Simulation summary

trigonal rubidium cesium zinc arsenide (RbCsZn₂As₂) [P3̄m1]
functional: GGA-PBEsol
Γ-point frequency of the computational cell's topmost phonon branch: 234.4 cm⁻¹